## Co$_{5}$SiP$_{2}$ [P-3m1, No. 164]
r2SCAN+rVV10 results
volume: 11.2 Å³/atom